First-principles data

According to DFT-r2SCAN, a (10-11)-oriented surface of rhombohedral Ca4PtO6 in R-3c, No. 167 (Ca termination above O, from the bulk band edges) has an ionization potential of 4.31 eV.